When trigonal Mg-La-Ni-Ga compound MgLaNi$_{2}$Ga$_{2}$ (space group P-3m1, No. 164) is calculated with r2SCAN meta-GGA, the calculated band gap is 0.00 eV.

We ran HISS on hexagonal hafnium(III) nitride (space group P6$_{3}$/mmc, No. 194) (-1.5% uniaxial strain along [0001]) and found that its calculated band gap is 0.00 eV. In the lab, unstrained HfN (Fm-3m) shows a band gap of 0 eV (a metal, no gap).

We ran r2SCAN meta-GGA on Co5AlCu (space group I4mm) (on the lattice of Co5NiCu) and found that its calculated band gap is 0.00 eV.

We ran r2SCAN meta-GGA on rhombohedral Sc-Ir-Pt-Zn compound Sc$_{4}$IrPt$_{2}$Zn (space group R-3m, No. 166) and found that its calculated band gap is 0.00 eV.

We ran r2SCAN meta-GGA on CsRbAg2Br6 (space group I-4m2) and found that its calculated band gap is 0.00 eV.

We ran HSE06+D3(BJ) on triclinic Hf$_{4}$ZrTiS$_{2}$Se$_{10}$ (space group P1, No. 1) and found that its calculated band gap is 0.94 eV.

We ran HSE06 hybrid DFT on monoclinic cobalt digermanide (space group C2/m, No. 12) (+3% biaxial strain in the (001) plane) and found that its calculated band gap is 0.00 eV. As measured, unstrained CoGe2 (phase not stated) has a band gap of 0 eV (metallic, no gap).

When orthorhombic Sn$_{2}$ZnS$_{2}$Se (space group Cmc2$_{1}$, No. 36) is calculated with r2SCAN meta-GGA, the calculated band gap is 1.22 eV.

When triclinic Hg$_{2}$SnGeSb$_{3}$P (space group P1, No. 1) is calculated with DFT-LDA, the calculated band gap is 0.00 eV.

We ran HSE06 hybrid DFT on trigonal arsenic(II) sulfide (space group P-3m1, No. 164) and found that its calculated band gap is 0.36 eV. As measured, AsS (realgar, P21/c) has a band gap of 2.5 eV.

We ran DFT (PBEsol) on CaCuO2 (space group Cmmm) (+1% uniaxial strain along [001]) and found that its calculated band gap is 0.00 eV. In the lab, unstrained CaCuO2 (P4/mmm) shows a band gap of 1.5 eV.

We ran HSE06 hybrid DFT on trigonal barium mercury phosphide BaHg$_{2}$P$_{2}$ (space group P-3m1, No. 164) and found that its calculated band gap is 0.00 eV.

We ran PBEsol+DMFT on Mn2CoAl3 (space group P4/mmm) (+3% biaxial strain in the (001) plane, other dimensions held) and found that its calculated band gap is 0.00 eV.

When monoclinic lithium scandium indium telluride Li$_{4}$Sc$_{3}$InTe$_{8}$ (space group C2/m, No. 12) is calculated with optB88-vdW, the calculated band gap is 0.00 eV.

When monoclinic CdGa$_{4}$As$_{4}$Se (space group Cm, No. 8) (on the lattice of CdGa4P4Se) is calculated with DFT (PBEsol) (remark: doubtful: it relaxed to a cell whose proportions differ from the given one's by over 8%), the calculated band gap is 0.89 eV.

When Cs2KZrOF5 (space group I4mm) is calculated with MS2, the calculated band gap is 5.48 eV.